Computed values

r²SCAN+rVV10 predicts that a (110) superlattice of perovskite BaTiO3 and BaZrO3 (3 and 1 cation planes in turn, stress-free, space group Pmm2) (remark: not checked against measurements) has an average Ba–ligand bond length of 2.863 Å, a d_min of Ba bonds of 2.776 Å, an ECoN(Ba) of 11.8, a maximum displacement of barium atoms from their ideal sites of 0.12 Å, an average Ti–ligand bond length of 1.947 Å and a d_min of Ti bonds of 1.814 Å.
r²SCAN+rVV10 predicts that rock-salt BaO with 4 Ca for Ba in 16 formula units (one quasi-random cell, stress-free, space group P1) (remark: not checked against measurements) has an average Ba–ligand bond length of 2.714 Å, a d_min of Ba bonds of 2.604 Å, an ECoN(Ba) of 5.8, a maximum displacement of barium atoms from their ideal sites of 0.17 Å, an average Ca–ligand bond length of 2.456 Å and a d_min of Ca bonds of 2.320 Å.
r²SCAN+rVV10 predicts that BaTiO3 with the perovskite structure (epitaxial (001) film fully strained on LaNiO3, P4mm phase) (remark: not checked against measurements) has an average Ba–ligand bond length of 2.788 Å, a d_min of Ba bonds of 2.713 Å, an ECoN(Ba) of 10.6, a maximum displacement of barium atoms from their ideal sites of 0.27 Å, an average Ti–ligand bond length of 1.891 Å and a d_min of Ti bonds of 1.795 Å.